Calculated properties

Q: What does ωB97M-V//r2SCAN+rVV10 give for the reaction SiMe2(nBu)(NMe2) → SiC8H21N(H)* (in which the surface's O-H bond parts, with what it took from the surface in brackets; SiMe2(nBu)(NMe2) = butyl(dimethylamino)dimethylsilane) on non-crystalline SiO2 with 4.1 surface OH groups per square nanometer (1.45 nm² cell) (remark: r2SCAN+rVV10 missed its lab check on barriers; one patch of a glass that a learned potential made; the saddle may be that of another motion; the slab has a lower form)?
A: The activation energy Ea referenced to the adsorbed state is 0.24 eV and the ETS − E(separated reactants) is -0.93 eV.